First-principles data

VWMo2Si8(010) surface in Cmm2, 7.8-Å-thick slab by r²SCAN => work function Φ 4.47 eV
IrRhZnSn in F-43m, (110) surface, 4.4 Å film by HSE06 => work function Φ 4.77 eV
FeRhNi2 in I4/mmm, (100) surface, 7.1 Å film by PBEsol => work function Φ 4.79 eV
La3CoAl3Si2, film with its surfaces parallel to the (10-10) planes, ~12 Å thick, indexed on the ordered crystal's axes by r²SCAN => work function Φ 2.61 eV
ordered NiGe0.25Si0.75(010) surface in Pmn21, 10.4-Å-thick slab by r²SCAN => work function Φ 4.94 eV
Re3Ru in Imm2, (100) surface, 6.8 Å film by PBEsol => work function Φ 4.60 eV
Ti2InN in R3m, (11-20) surface, 7.6 Å film by HSE06 => work function Φ 3.40 eV
AgCu2Sn4, (10-11) film, about 7 Å thick (on the ordered crystal's own axes), with Al for the outermost Sn by PBEsol => work function Φ 4.19 eV
W3Cr2 in P4/mmm, (110) surface, 8.6 Å film by HSE06 => work function Φ 4.94 eV
Hf2Rh6C in Fm-3m, (111) surface, 18.3 Å film by PBEsol => work function Φ 5.21 eV
Ir2CoAl4(0001) surface in R-3m, 6.6-Å-thick slab by r²SCAN => work function Φ 4.44 eV
Ti4Fe in I4/m, (100) surface, 14.1 Å film by r2SCAN+rVV10 => work function Φ 3.85 eV